Simulation summary

r2SCAN+rVV10 run on MgZn2Be2Te5 (P1, #1) finished: formation energy from the elements = -0.6 eV/atom
DFT-r2SCAN run on LaPd6Si3 (Pmma, #51) finished: mean atomic volume = 16 Å3/atom